Formula  Space group  Functional  Magnetization M [μB per atom]
BiCe₄IO₄  P4/mmm, tetragonal  r2SCAN+rVV10  0.40